First-principles data

Task: estimate the SCAN result for MgYSn2 in P4/mmm (+2.25% shear strain between [001] and [110]).
Answer: calculated band gap 0.00 eV

Task: estimate the TM result for FeSi-type GaPd (on the lattice of PdAl).
Answer: calculated band gap 0.00 eV

Q: What does DD-RSH-CAM give for lutetium orthotantalate in P2/c, No. 13 (on the lattice of GaTaO4)?
A: The calculated band gap is 6.97 eV.

Q: What does r²SCAN give for ordered LaSn$_{0.5}$Ge$_{0.5}$ in Pm, No. 6?
A: The calculated band gap is 0.00 eV.